First-principles data

The band of the antisymmetric C-H stretch of CH3 bonded to C (4 modes per cell) at the reacting site after the step O-SiMe3* + AlMe2(OiPr) → O-AlMe(OiPr)* + SiMe4 (earlier: SiMe3(NMe2) binds at O-H and loses NMe2 as HNMe2) on α-cristobalite SiO2(101) with 4.9 single silanols per nm² (1.6 nm² cell) was studied in r2SCAN+rVV10 (remark: the product may have lower forms), where its d_avg of the bonds involved in the stretching mode equals 1.093 angstrom and its longitudinal Cartesian force constant between the bonded atoms equals 29.8 eV/Å².